When Ga on the Ag site in AlGaAg2O4 (P-3m1, #164) is calculated with r²SCAN with HSE06 band edges (remark: further charges may be stable), the emission FWHM at 300 K for hole capture in charge state 0 is 0.41 eV.

When a Mg-on-Sm substitution in SmRbO2 (R-3m, #166) is calculated with r²SCAN with HSE06 band edges (remark: further charges may be stable), the 300 K emission peak width (FWHM) for capture of a CBM electron by the 0 charge state is 0.60 eV.

We ran r²SCAN with HSE06 band edges on the F self-interstitial in AlYF6 (Fm-3m, #225) and found that its 300 K emission peak width (FWHM) for capture of a CBM electron by the 0 charge state is 1.03 eV.

We ran r²SCAN with HSE06 band edges on an As-on-Ge substitution in Sr2GeO4 (P21/c, #14) and found that its emission FWHM at 300 K for hole capture in charge state -1 is 0.82 eV.

When Fe on Sc's site in thortveitite-type Sc2Ge2O7 (C2/m) is calculated with r²SCAN with HSE06 band edges (remark: further charges may be stable; The perfect crystal gains by a distortion that a defect or a carrier set off in another calculation, so it is probably unstable at 0 K, and these numbers are for the undistorted form), the emission FWHM at 300 K for hole capture in charge state -1 is 0.67 eV.

When a N-on-S substitution in CdMg5S6 (C2/m, #12) (site 8j at 0.24 0.17 0.25) is calculated with r²SCAN with HSE06 band edges, the 300 K emission peak width (FWHM) for capture of a CBM electron by the 0 charge state is 0.51 eV.

We ran r²SCAN with HSE06 band edges on a S-on-As substitution in MgAs4 (P41212, #92) (site 8b at 0.02 0.9 0.13) and found that its emission FWHM at 300 K for hole capture in charge state 0 is 0.37 eV.

We ran r²SCAN with HSE06 band edges on N on S's site in ZnP2S6 (C2/c) (site 8f at 0.15 0.44 0.58) (remark: further charges may be stable) and found that its 300 K emission peak width (FWHM) for capture of a CBM electron by the 0 charge state is 0.46 eV.

We ran r²SCAN with HSE06 band edges on V on Ga's site in Na2Ga2GeO6 (C2/m) and found that its emission FWHM at 300 K for hole capture in charge state 0 is 0.69 eV.

When La vacancy in BaLa2PtO5 (P4/mbm) is calculated with r²SCAN with HSE06 band edges (remark: further charges may be stable), the 300 K emission peak width (FWHM) for capture of a CBM electron by the -2 charge state is 0.52 eV.

We ran DD-RSH-CAM on a Hf-on-Al substitution in sapphire (Al2O3) (remark: further charges may be stable) and found that its emission FWHM at 300 K for hole capture in charge state 0 is 0.80 eV.

We ran r²SCAN with HSE06 band edges on Li on the Pr site in PrLiO2 (P21/c, #14) (remark: further charges may be stable) and found that its 300 K emission peak width (FWHM) for capture of a CBM electron by the -1 charge state is 0.65 eV.